Computed values

Within HISS, a threefold-coordinated Si atom with one dangling bond and three O neighbours, near the interface between SiO2 and Si0.75Ge0.25(001) strained to the Si lattice (3.6 Å into the amorphous SiO2 from interface 2, total charge 0, reaction: Si-H + NH3 → Si-NH2 + H2) (remark: one path at one site in one model; an end point may not be fully relaxed; not checked against measurements) is found to have a saddle-point energy measured from the neutral passivated site and a gas-phase NH3 molecule at infinite separation of 1.73 eV.